First-principles data

TaO2(OH) [P1] was studied in r2SCAN shifted to the HSE06 gap, where its n∞ equals 2.02, its high-frequency dielectric constant ε∞ equals 4.09, its n at 589 nm equals 2.07, its static electronic birefringence equals 0.097, its birefringence (λ = 589 nm) equals 0.111 and its V-number equals 27.
CsGd(SO₄)₂ [R32] was studied in r²SCAN, where its calculated Eg equals 4.44 eV.
LaIr₂Zn₉ [I4₁/amd] was studied in r²SCAN, where its DOS at the Fermi level (SOC included) equals 0.44 per eV per atom and its E_coh (SOC) equals 2.84 eV atom⁻¹.
Within r²SCAN, Au₈GaSi₂ [C2/m] is found to have an ε1 at 633 nm of -21 and an imaginary relative permittivity (2nk) at 633 nm of 21.
AgMgF₃ [R3̄c] was studied in r²SCAN, where its density equals 5.27 g/cm³.
Within r²SCAN, Cs3GaO3 [C2/m] is found to have an average atomic basin volume of cesium from Bader analysis of 33.2 Å3, an average atomic basin volume of gallium from Bader analysis of 9.8 Å3 and an average atomic basin volume of oxygen from Bader analysis of 18.0 Å3.
CaAlSiN3 [P21] was studied in r²SCAN, where its B/G ratio equals 1.80, its compressional wave velocity equals 9.88 km/s, its shear-wave speed cs equals 5.58 km/s, its Debye sound velocity vD equals 6.21 km/s, its Debye temperature TD equals 814 K and its glass limit of κ_lat equals 2.3 W/(m·K).
The 155Gd Mössbauer spectrum of Gd₃Ga₅O₁₂ [Ia3̄d] was studied in r²SCAN, where its isomer shift δ at the Gd site referred to a source embedded in SmPd₃ equals 0.53 mm/s, its gadolinium nuclear quadrupole coupling e²Qq equals -4.06 mm/s, its gadolinium electric field gradient (Vzz) equals -9.22 ×10²¹ V/m² and its Gd quadrupolar asymmetry parameter ηQ equals 0.68.
Ba₂AuZn₂ [C2/m] was studied in r²SCAN, where its electronic density of states at the Fermi level N(EF) equals 0.72 per eV per atom.
SrFeB [P4/nmm] was studied in r2SCAN+rVV10, where its strontium electric field gradient (Vzz) equals -9.76 ×10²¹ V/m², its Sr quadrupolar asymmetry parameter ηQ equals 0.00, its magnitude of e²qQ/h at the Sr site equals 72.0 MHz, its highest nuclear quadrupole resonance frequency of strontium equals 12.0 MHz, its iron electric field gradient (Vzz) equals 6.69 ×10²¹ V/m² and its Fe quadrupolar asymmetry parameter ηQ equals 0.00.
Within r2SCAN+U, K2NaPuCl6 [P21/c] is found to have a μ_Pu of 4.71 μ_B.
Within r²SCAN, NbRu2P12 [C2/c] is found to have a magnitude of e²qQ/h at the Ru site of 68.8 MHz and a highest nuclear quadrupole resonance frequency of ruthenium of 19.2 MHz.
Within r2SCAN+rVV10, CrMoS₄ [P6̄m2] is found to have a magnitude of e²qQ/h at the Mo site of 3.97 MHz and a highest nuclear quadrupole resonance frequency of molybdenum of 1.19 MHz.
Within r2SCAN+U, Mg14MnFeO16 [P4/mmm] is found to have a minimum Mg–O interatomic distance of 2.06 Å, a minimum Fe–O interatomic distance of 2.11 Å and a minimum Mn–O interatomic distance of 2.11 Å.
Within r2SCAN+rVV10, C₉H₁₃N₅O₆ [P1̄] is found to have an occupation n_2p per C atom of 2.5, a mean energy of the filled carbon 2p states measured from the valence band edge of -5.38 eV, an occupation n_1s per H atom of 0.6, a mean energy of the filled hydrogen 1s states measured from the valence band edge of -6.48 eV, an occupation n_2p per O atom of 4.6 and a mean energy of the filled oxygen 2p states measured from the valence band edge of -3.62 eV.
MnFeO(BO₃) [Pnma] was studied in r2SCAN+U, where its E_hull equals 10 meV per atom and its density equals 4.32 g/cm³.
RbCoNpSe₃ [P2₁/m] was studied in r2SCAN+rVV10, where its net magnetic moment μ equals 0.03 μB/atom.
Within r²SCAN, Sc₄AuSnO [Cmcm] is found to have a tin electric field gradient (Vzz) of -4.55 ×10²¹ V/m², a Sn quadrupolar asymmetry parameter ηQ of 0.16, an oxygen electric field gradient (Vzz) of 2.62 ×10²¹ V/m², an O quadrupolar asymmetry parameter ηQ of 0.07, a magnitude of e²qQ/h at the O site of 1.62 MHz and a highest nuclear quadrupole resonance frequency of oxygen of 0.486 MHz.
Within r²SCAN, Hf4Bi2SbP [P-3m1] is found to have a magnitude of e²qQ/h at the Sb site of 34.9 MHz, a highest nuclear quadrupole resonance frequency of antimony of 10.5 MHz, a phosphorus electric field gradient (Vzz) of -0.19 ×10²¹ V/m² and a P quadrupolar asymmetry parameter ηQ of 0.00.
CePa₈ [I4/mmm] was studied in r²SCAN, where its absorption cross section per unit volume of a small sphere in water from 400 to 700 nm equals 8.1 μm²/μm³ and its absorption cross section per unit volume of a small sphere in water from 700 to 1350 nm equals 2.4 μm²/μm³.
Within r²SCAN, LiMgRhH6 [P-43m] is found to have an average atomic basin volume of lithium from Bader analysis of 3.7 Å3, an average atomic basin volume of magnesium from Bader analysis of 5.6 Å3, an average atomic basin volume of rhodium from Bader analysis of 18.2 Å3 and an average atomic basin volume of hydrogen from Bader analysis of 7.4 Å3.
Within r²SCAN, Mg₃Ir₃Si₈ [F4̄3m] is found to have a minimum Ir–Si interatomic distance of 2.41 Å, a minimum Mg–Ir interatomic distance of 2.83 Å and a minimum Mg–Si interatomic distance of 2.94 Å.
Within r²SCAN, Ca₂YIrO₆ [P2₁/c] is found to have an E_f of -2.60 eV atom⁻¹.
Within r²SCAN, TiCoB [Pnma] is found to have a N_3d(EF) of Ti in states/(eV·Ti atom) of 0.64, a N_3d(EF) of Co in states/(eV·Co atom) of 0.63 and a N_2p(EF) of B in states/(eV·B atom) of 0.26.